Calculated properties

According to r2SCAN+rVV10, MnPtSe$_{4}$ (C2/m, No. 12) has a stiffness matrix element C$_{46}$ of -19.1 GPa.